Calculated properties

Crystal	Symmetry	System	Functional	Result
beta-erbium disilicate	-	-	HISS	calculated band gap 7.20 eV
Ba2ScBiO6	Fm-3m	Sb substituting for Bi, 1 in 4	GGA-PBEsol	substitution energy E<sub>sub</sub> -2.49 eV
cubic ZrAu<sub>2</sub>Ga	#225	(110)-oriented surface, 9.3 Å film	HISS	N(E) within ~0.2 eV of E<sub>F</sub> 0.533 states/eV per atom
orthorhombic MoSTe	#62	Br incorporated on the S sublattice (Br<sub>S</sub>), 1 in 8	rVV10	substitution energy E<sub>sub</sub> 1.39 eV
GeSiN2O	Pmm2	P substituting for N (next to 1 Ge and 2 Si), 1 in 16	HSE06 hybrid DFT	substitution energy E<sub>sub</sub> 2.53 eV
Pd2Se3	-	sheet	HLE16	ionization potential 6.49 eV
SrAsH	P21/m	(110) surface, 6.3 Å film	BEEF-vdW	CBM depth below vacuum 2.56 eV
orthorhombic Nb<sub>2</sub>Co<sub>3</sub>Cu	#40	-	PBEsol+DMFT	maximum PM-phase persistent d-shell moment 0.442 Bohr magnetons; instantaneous d-shell moment (maximum over sites) 1.775 Bohr magnetons; m*/m<sub>band</sub> 1.508